Simulation summary

Compound; Space group; Theory; Remark; Energy of mixing from Sc3In2N5 and Sc3Al2N5 in the I4/mmm structure [meV/atom]
Sc6Al3InN10; Amm2; PET-OMat-S (machine-learned potential); doubtful: the cell and its end members may not have kept one structure; 13.08